Calculated properties

Compound	Symmetry	Functional	Remark	ΔHf [eV atom⁻¹]
BaCo2SbAs	I4mm, tetragonal	DFT (PBEsol)	-	-0.5
rubidium cesium scandium sulfide (RbCsSc2S4)	P-6m2, hexagonal	RPA@r2SCAN	-	-2.1
Hg3ZnSe2Te2	R3m	r2SCAN meta-GGA	-	-0.3
yttrium indium gallium nitride (YIn4GaN6)	C2/m, monoclinic	PET-OMAD-S (machine-learned potential)	-	-0.2
MoSi5Sn6	P3m1, trigonal	r2SCAN+D3(BJ)	-	0.4
Sr2CdO2Br2	C2/m, monoclinic	WC	-	-2.3
scandium indium aluminum nitride (ScInAl2N4)	P2/m, monoclinic	HSE06 hybrid DFT	-	-1.0
Sr-Ca-Pt compound SrCa3Pt	Pm-3m, cubic	DFT-LDA	-	-0.4
HfSeTe	C2/m	r2SCAN+rVV10+SOC	doubtful: it includes the strain energy of another functional's geometry	-1.3
Mg2Cd2Zn2Se3S3	P1, triclinic	r2SCAN meta-GGA	-	-1.1
Rb4TeSeS4	Cm, monoclinic	SevenNet-l3i5 (machine-learned potential)	-	-0.8
Hf2AlC	R-3m	r2SCAN+rVV10	-	-0.8
Ta-Mo-W compound Ta3MoW4	P4/mmm, tetragonal	LAK	-	-0.1
strontium magnesium arsenide (SrMg2As2)	I4/mmm, tetragonal	PET-MAD-S 1.6 (machine-learned potential)	-	-1.0
Ba2La2AsP	Imma	r2SCAN meta-GGA	-	-1.0
Nb-Ni compound NbNi4	I4/m, tetragonal	PET-OMat-S (machine-learned potential)	-	-0.2